{"formula": "O at the Σ7 (21-30)[0001] symmetric tilt grain boundary in hcp Ru", "case": "substituting on the most compressed Ru site, one solute atom per 0.61 nm²", "xc": "r2SCAN meta-GGA", "remark": "this method missed its lab check; the solute relaxes over 1 Å off that site", "segregation energy relative to an interstitial site in bulk Ru (negative = favorable segregation) [eV]": -1.57}
{"formula": "carbon at the coincidence-lattice interface between Ru(0001) and the Ta-terminated (0001) face of WC-type TaN", "case": "1 solute per 1.01 nm², 16:13 surface unit cell match, twist angle 13.9°, TaN strain 2.2% and 2.2%", "xc": "r2SCAN meta-GGA", "remark": "not checked against measurements; an idealized interface, with no sites tried inside the TaN", "segregation energy at the most stable site, relative to an interstitial site in bulk Ru (negative = favorable segregation) [eV]": -2.35}
{"formula": "N at the coincidence interface of Ru(0001) with N-terminated TiN(111)", "case": "most stable interstitial site, one solute atom per 1.01 nm², matched at 16:13 surface cells, rotated by 13.9°, TiN strained by 0.3% and 0.3%", "xc": "r2SCAN meta-GGA", "remark": "not checked against measurements; an idealized interface, with no sites tried inside the TiN", "segregation energy relative to an interstitial site in bulk Ru (negative = favorable segregation) [eV]": -0.33}
{"formula": "carbon at the coincidence interface joining Ru(0001) to β-Si3N4(0001)", "case": "1 solute per 1.58 nm², 25:3 surface unit cell match, twist angle 30°, Si3N4 strain 2.6% and 2.6%", "xc": "r2SCAN meta-GGA", "remark": "not checked against measurements; an idealized interface, with no sites tried inside the Si3N4", "segregation energy at the most stable site, relative to an interstitial site in bulk Ru (negative = favorable segregation) [eV]": -1.25}